Computed values

beta-plumbous fluoride | the RPA on two polymorphs (on r²SCAN's orbitals) | random-phase approximation (RPA) energy referenced to the alternative crystal structure: -9 meV atom⁻¹
α-lithium alanate | the RPA on two polymorphs (on r²SCAN's orbitals) | random-phase approximation (RPA) energy referenced to the alternative crystal structure: 11 meV atom⁻¹